Calculated properties

compound & symmetry & functional & remark & ΔH$_f$ [eV per atom] \\
\hline
YInNb$_2$O$_8$ & P2 & GGA-PBEsol & - & -2.80 \\
Al$_5$P$_4$As & I$\bar{4}$m2 & PET-OMAD-S (machine-learned potential) & - & -0.54 \\
Ca$_4$SeTe$_3$ & Cmmm & r2SCAN+SOC & doubtful: it includes the strain energy of another functional's geometry & -2.00 \\
CsSbO$_2$ & C2/c & optB88-vdW & doubtful: it includes the strain energy of another functional's geometry & -1.65 \\
HfAg$_5$ & P$\bar{6}$2m & PET-OMAD-S (machine-learned potential) & - & -0.02 \\
Cu$_2$AgZn & Pm & PET-OMAD-S (machine-learned potential) & - & 0.00 \\
Mg$_6$La$_4$AgAu & Fmm2 & PBEsol+D3(BJ) & doubtful: it includes the strain energy of another functional's geometry & -0.15 \\
In$_2$Ga$_2$PAs$_3$ & Pmm2 & PBEsol+D3(BJ) & - & -0.19 \\
Hf$_2$Si$_2$TeSe & P4mm & r2SCAN-L & - & -0.86 \\
MgScNi4 & F-43m & MACE-MPA-0 (machine-learned potential) & - & -0.42 \\
MgZn2CdTe4 & Pm & r2SCAN+SOC & - & -0.66 \\
InGa4P5 & R3m & r²SCAN & doubtful: two programs disagree under PBEsol & -0.47 \\